CsCl-type yttrium antimonide by r2SCAN, for the best-conducting or the mean polarisation (remark: above a zero of ε1 at 1.53 eV that is too damped to count) => energy of the lowest plasmon for the best-conducting or the mean polarisation 15.25 eV